Simulation summary

[optB86b-vdW] a parallel bilayer of HfSe2 on ZrSe2 in AbC AbC stacking, sites lettered from the bottom, anions in capitals, strained to a common lattice (remark: not checked against measurements; sensitive to the choice of valence shells): vertical distance between the nearest atomic planes of adjacent layers = 2.996 angstrom
[r²SCAN] amorphous InGaZnO4, In atom (neighbours O at 2.16, 2.18, 2.18, 2.24, 2.24 and 2.26 Å; nearest metal Ga at 2.97 Å; 2.87 Å from the defect) at interstitial H (charge 0; as H on metal; nearest metals Zn at 1.8 Å, Zn at 2.4 Å, Ga at 2.4 Å, In at 2.5 Å and In at 2.9 Å) (remark: a learned potential made the glass; this method's Ga and In couplings were 30 to 70% too small in two measured radicals; the isotropic part lacks core polarization; this form is never the stable one in HSE06): a_iso(¹¹⁵In) = -37.0 MHz, principal hyperfine parameter A_ii of ¹¹⁵In (smallest in magnitude) = -36.6 MHz, principal value of A(¹¹⁵In) with the second-largest magnitude = -37.0 MHz, ¹¹⁵In A-tensor principal value (largest by absolute value) = -37.4 MHz